First-principles data

Within HSE06, PbSrGe2O6 in Fm-3m (ε_[111] = +0.75%, uniaxial) is found to have a lattice parameter a of 7.648 angstrom, a mass per unit volume of 7.961 g/cc, an average nearest-neighbor distance of 2.069 angstrom, a minimum distance from O to its nearest neighbors of 1.912 angstrom, a maximum first-shell O–neighbour separation r_max of 1.912 angstrom and an average transverse strain of -0.130 %.

ordered HfSn0.5Ge0.5O4 in I-4m2 (under +0.75% shear between [110] and [001]) was studied in HSE06+BSE, where its refractive index n at 589 nm with electron-hole interaction equals 2.131.